rev-vdW-DF2 gives Rh$_{3}$Al$_{2}$In (space group P4/mmm) (remark: doubtful: it includes the strain energy of another functional's geometry) an enthalpy of formation of -0.84 eV per atom.